Calculated properties

HSE06-D3(BJ) on r²SCAN+rVV10 geometries gives a bilayer of MoSSe (Se-Mo-S from the bottom) on WSe2 sliding from AbA BaB to AbA CbC stacking (stacking sequence read from the bottom up, capital letters denote anions, lattice-matched by strain) (remark: not checked against measurements) a change in the electrostatic potential offset (upper vacuum plateau minus lower) of 7.9 mV and a half the magnitude of the change in 2D out-of-plane polarization on switching of 0.035 pC/m.
HSE06 ΔSCF on r²SCAN+rVV10 geometries predicts that a Ti atom (bonded to 4 N, and to O of the surface) of intact adsorbed Ti(NMe2)4 on pristine am-InGaZnO4 surface (surface coverage 0.86 nm⁻²) (remark: not checked against measurements; one small patch, and a learned potential made the glass; at best metastable, as a reacted form is lower; less sure for a transition metal in a compound) has a core-level Ti 2p3/2 binding-energy shift (relative to Ti bonded to 4 N in gaseous Ti(NMe2)4) of 1.60 eV.
rev-vdW-DF2 predicts that the reaction Ru(PhEt)(chd)* → Ru(cyclo[C(CHCH3)CHCHCHCHCH])(chd)* + H* on Ru(0001) precovered with 3.8 NH per nm² (1.59 nm² cell, PhEt: ethylbenzene, chd: 1,3-cyclohexadiene) (remark: this method missed its lab check on clean surfaces' barriers) has a transition-state energy relative to the adsorbed reactant of 0.41 eV and a ΔETS relative to the clean surface (gas-phase reference for both) of 0.76 eV.
r²SCAN+rVV10 predicts that the etch step *Ti + *OH + HBr(g) → *Ti-Br + H2O(g) (HBr turning OH into H2O, with its Br going to Ti; once the site has reacted with 1 HBr) on bare tetragonal SrTiO3(001), TiO2-ended (1.21 nm² cell) (remark: the reference surface relaxed to a lower form) has a r(Ti–Br) for the newly formed bond, product of 2.67 Å.
CCSD(T)//PBE0-D3(BJ) gives the gas-phase reaction Sb(SiMe3)3 → Sb(SiMe3)2 + SiMe3 a bond dissociation enthalpy at 298 K of 271.9 kJ mol⁻¹.
r²SCAN on r²SCAN+rVV10 geometries gives a Ga atom (in CH5GaN; bonded to N and C, and to 2 N of the surface) of the adsorbed product of the step N-GaMe2* + NH3 → N-GaMe(NH2)* + CH4 (earlier: GaMe3 binds at N-H and loses Me as CH4) on β-Si3N4(0001) surface with 6.0 NH2 and 6.0 NH groups per nm² (surface coverage 0.67 nm⁻²) (remark: the product may have lower forms) an initial-state Bader charge of Ga (no core hole) of 1.56 e, a Bader charge on core-ionised Ga, counting the hole's positive charge of 1.88 e and an increase in the adsorbate's Bader electron population with the core hole (an overestimate of the charge transfer) of 0.37.
r²SCAN+rVV10 gives the ligand transfer O* + SOCl2 → O-SOCl* + Cl*, which hands Cl to a top Cu atom (originally bonded to 1 O) on bare (111) facet of Cu2O (lateral cell area of 1.24 nm²) a r(Cl–Cu) for the newly formed bond, product of 2.10 Å and a r(S–O) for the newly formed bond, product of 1.48 Å.
rev-vdW-DF2 gives surface-bound SiF3I on silicon-terminated CoSi2(111) (remark: this method missed its lab check) an adsorption energy, with more negative values meaning stronger binding of -0.33 eV and a formation energy (gas-phase reference states: HF, SiH4, HI, H2) of -4.75 eV.